crystal & symmetry & method & result \\
\hline
intermetallic TiCr$_2$Ag$_9$ & P4/mmm & DFT (LDA) & magnetic moment per atom 0.91 Bohr magnetons per atom \\
Rb$_2$MgBr$_2$Cl$_2$ & I4/mmm & DFT-r2SCAN & formation energy per atom -2.15 eV atom⁻¹ \\
Sc3TiSn2N2 & P3m1 & PET-OMat-S (machine-learned potential) & mean atomic volume 16.4 Å^3/atom \\
In$_2$AlSb$_3$ (indium aluminum antimonide) & Cmcm & DFT-PBEsol & mean atomic volume 25.5 Å^3/atom \\
intermetallic Ti$_2$Ni$_3$ & Cmcm & BEEF-vdW & N(E) within ~0.2 eV of E$_F$ 0.759 states/eV per atom \\
Mn$_3$NiSi$_4$ (manganese nickel silicide) & R3 & SevenNet-0 (machine-learned potential) & G$_{Hill}$ 68.81 GPa; Young's modulus (Voigt–Reuss–Hill average) 182.3 GPa; C11 266.7 GPa; C12 118.4 GPa; C13 129.8 GPa; C33 268.9 GPa \\
intermetallic Ta$_3$Co$_3$Al$_2$ & R32 & DFT-PBEsol & calculated electronic band gap 0.00 eV \\
PtGeTe & Pca2$_1$ & MACE-MPA-0 (machine-learned potential) & mean atomic volume 21.2 Å^3/atom \\